HSE06@PBE run on ordered Mg0.5Cd0.5S in #166, pressure: 4 GPa finished: calculated energy gap = 2.44 eV
DFT (PBE) run on GaAlBP3 in #156 finished: calculated energy gap = 0.70 eV
HSE06@PBE run on GeSnO2 in P4mm finished: calculated energy gap = 1.34 eV
GW (G0W0 from PBEsol) run on O3-type NaCoO2 finished: calculated energy gap = 1.55 eV